Crystal; Symmetry; Case; Method; Remark; Result
gaseous IrHCl3I; -; -; ωB97M-V//ωB97X-D3(BJ); "the singlet is spin-contaminated, so the true gap may be twice this; strong spin-orbit coupling is left out"; energy of the singlet relative to the triplet 5.1 kJ/mol
cubic BAs; F-43m; interstitial H, charge +1, Cs symmetry, local vibrational mode: the highest of 3, an asymmetric B-H-As stretch; HSE06 at r²SCAN's lattice; rough, as the stretch pulls hard on its neighbours; harmonic wavenumber (64-site cell, one k-point) 2248 cm-1